Calculated properties

crystal & symmetry & system & theory & remark & specific surface energy [J m⁻²] \\
\hline
monoclinic Y$_{6}$AsSe$_{5}$ (010) & C2/m & 12.1 Å thick film & HSE06 & doubtful: it includes the strain energy of another functional's geometry & 0.85 \\
cubic lutetium dodecaboride (001) & Fm$\bar{3}$m & 3.7 Å thick film & r²SCAN & - & 3.81 \\